First-principles data

| Compound | Case | Method | Remark | Result |
|---|---|---|---|---|
| ZrO2:(Lu,Ta) in the polar Pca2₁ phase, on 6.25% and 6.25% of cation sites respectively | σ = 0, Zr28Lu2Ta2O64 SQS (one configuration), monodomain, direction 1 = longest axis, direction 3 = +P defined from the fluorite structure | LDA | not checked against measurements | elastic constant C11 398 GPa; elastic constant C22 390 GPa; elastic constant C33 370 GPa; elastic constant C23 133 GPa; elastic constant C13 128 GPa; elastic constant C12 164 GPa |
| polar orthorhombic (Pca21) Hf0.5Zr0.5O2 with La on 3.12% of the cation sites and F on 1.56% of the anion sites | stress-free, one quasi-random Zr16Hf15LaO63F cell, single domain, axis 1 the long one and 3 along the polarization as counted from fluorite | r2SCAN | not checked against measurements | elastic constant C11 349 GPa; elastic constant C22 391 GPa; elastic constant C33 380 GPa; elastic constant C23 130 GPa; elastic constant C13 103 GPa; elastic constant C12 137 GPa |
| polar orthorhombic (Pca21) ZrO2 with Y on 6.25% of the cation sites, Ti on 3.12% of the cation sites and compensating vacancies on 1.56% of the O sites | stress-free, one quasi-random Zr29Y2TiO63 cell, single domain, axis 1 the long one and 3 along the polarization as counted from fluorite | PBEsol | not checked against measurements | elastic constant C11 342 GPa; elastic constant C22 362 GPa; elastic constant C33 363 GPa; elastic constant C23 126 GPa; elastic constant C13 112 GPa; elastic constant C12 139 GPa |
| wurtzite Al0.67Sc0.33N with charge-compensating vacancies on 2.08% of cation sites and 2.08% of N sites | fully relaxed, single Al31Sc16N47 SQS, single domain | HSE06 | - | elastic constant C11 291 GPa; elastic constant C12 143 GPa; elastic constant C13 124 GPa; elastic constant C33 180 GPa; elastic constant C44 98 GPa |
| wurtzite Al0.75Sc0.25N with 12.5% Zn on the cation sublattice compensated by V_N on 4.17% of N sites | fully relaxed, single Al30Sc12Zn6N46 SQS, single domain | LDA | not checked against measurements | elastic constant C11 270 GPa; elastic constant C12 138 GPa; elastic constant C13 117 GPa; elastic constant C33 176 GPa; elastic constant C44 88 GPa |
| gadolinium-doped wurtzite GaN (33.3% of cation sites) | (0001) growth plane, +2% biaxial strain, one quasi-random Ga32Gd16N48 simulation cell, free of domain walls | LDA | not checked against measurements | elastic constant C11 219 GPa; elastic constant C12 115 GPa; elastic constant C13 111 GPa; elastic constant C33 210 GPa; elastic constant C44 66 GPa |
| boron-doped wurtzite GaN (4.17% of cation sites) | (0001) growth plane, -1% biaxial strain, one quasi-random Ga46B2N48 simulation cell, free of domain walls | LDA | not checked against measurements | elastic constant C11 394 GPa; elastic constant C12 156 GPa; elastic constant C13 107 GPa; elastic constant C33 442 GPa; elastic constant C44 98 GPa |
| lutetium-doped wurtzite Al0.67Sc0.33N (8.33% of cation sites) | fully relaxed, single Al28Sc16Lu4N48 SQS, single domain | r²SCAN+rVV10 | not checked against measurements | elastic constant C11 287 GPa; elastic constant C12 150 GPa; elastic constant C13 135 GPa; elastic constant C33 189 GPa; elastic constant C44 100 GPa |
| wurtzite GaN with Mg on 16.7% of the cation sites and Hf on 16.7% of the cation sites | (0001) film at -2% biaxial strain, one quasi-random Ga32Mg8Hf8N48 cell, single domain | PBEsol | not checked against measurements | elastic constant C11 290 GPa; elastic constant C12 143 GPa; elastic constant C13 114 GPa; elastic constant C33 286 GPa; elastic constant C44 65 GPa |
| gadolinium- and cerium-doped Pca2_1 Hf0.5Zr0.5O2 with the two dopants on 12.5% and 6.25% of the cation sites respectively and 3.12% of the O sites vacant for charge compensation | σ = 0, Hf13Zr13Gd4Ce2O62 SQS (one configuration), monodomain, direction 1 = longest axis, direction 3 = +P defined from the fluorite structure | r2SCAN | not checked against measurements; the polar phase is strongly distorted; a more distorted form of the stress-free polar phase is lower | elastic constant C11 321 GPa; elastic constant C22 391 GPa; elastic constant C33 390 GPa; elastic constant C23 137 GPa; elastic constant C13 116 GPa; elastic constant C12 123 GPa |
| Pca2₁ ZrO2 with 18.8% Lu on cation sites, compensated by vacancies on 4.69% of O sites | σ = 0, Zr26Lu6O61 SQS (one configuration), monodomain, direction 1 = longest axis, direction 3 = +P defined from the fluorite structure | LDA | not checked against measurements; the polar phase is strongly distorted | elastic constant C11 341 GPa; elastic constant C22 404 GPa; elastic constant C33 378 GPa; elastic constant C23 138 GPa; elastic constant C13 105 GPa; elastic constant C12 142 GPa |
| wz-AlN:Li,Si with 12.5% Li and 25% Si as percentages of all cation sites | fully relaxed, single Al30Si12Li6N48 SQS, single domain | r2SCAN | not checked against measurements | elastic constant C11 368 GPa; elastic constant C12 118 GPa; elastic constant C13 95 GPa; elastic constant C33 354 GPa; elastic constant C44 115 GPa |
| gadolinium-doped wurtzite GaN (16.7% of cation sites) | (0001) growth plane, -3% biaxial strain, one quasi-random Ga40Gd8N48 simulation cell, free of domain walls | PBEsol | not checked against measurements | elastic constant C11 297 GPa; elastic constant C12 154 GPa; elastic constant C13 120 GPa; elastic constant C33 322 GPa; elastic constant C44 58 GPa |
| wz-GaN:Ca,Sn with 25% Ca and 25% Sn as percentages of all cation sites | fully relaxed, single Ga24Ca12Sn12N48 SQS, single domain | r2SCAN | not checked against measurements; the gap is narrow, which makes responses unsure | elastic constant C11 216 GPa; elastic constant C12 105 GPa; elastic constant C13 94 GPa; elastic constant C33 212 GPa; elastic constant C44 59 GPa |
| polar Pca2₁ phase of HfO2 with 12.5 cat.% Ti | (111) layer strained biaxially by +2%, random alloy modelled by a single Hf28Ti4O64 SQS, no domain walls, long axis as 1 and polarization direction as 3, fluorite taken as the nonpolar reference | r²SCAN+rVV10 | not checked against measurements | elastic constant C11 127 GPa; elastic constant C22 343 GPa; elastic constant C33 347 GPa; elastic constant C23 80 GPa; elastic constant C13 -7 GPa; elastic constant C12 22 GPa |
| Pca2₁ HfO2 with 12.5% La on cation sites, compensated by vacancies on 3.12% of O sites | σ = 0, Hf28La4O62 SQS (one configuration), monodomain, direction 1 = longest axis, direction 3 = +P defined from the fluorite structure | HSE06 | not checked against measurements; the polar phase is strongly distorted | elastic constant C11 278 GPa; elastic constant C22 359 GPa; elastic constant C33 354 GPa; elastic constant C23 128 GPa; elastic constant C13 108 GPa; elastic constant C12 104 GPa |